## Mo₂TiS₆ [P3̄1m], with the lattice vectors of TiSn₂S₆
HSE06 results
maximum site-projected spin moment: 1.949 μB

## Co₄P₄Se₃S [R3]
SCAN results
ΔHf: -0.5 eV per atom

## TaNi2B4 [Immm]
SevenNet-0 (machine-learned potential) results
volume: 9 A^3/atom

## ZrVCrN₃ [P3m1], +1.5% (0001) biaxial strain, out-of-plane dimension fixed
PET-OMat-S (machine-learned potential) results
energy difference ΔE with respect to the unstrained lattice: 6.208 meV per atom
mean in-plane stress (negative in compression): 6.306 GPa